[r2SCAN] intermetallic MnPt6Ag (#123): intraband plasma frequency = 4.59 eV, rms band velocity at the Fermi level = 3.84 ×10⁵ m/s, interconnect figure of merit ρλ = 10.0 ×10⁻¹⁶ Ω m², smallest intraband plasma frequency = 4.24 eV, ħω_p (max) = 4.75 eV, best-axis ρλ = 9.39 ×10⁻¹⁶ Ω m²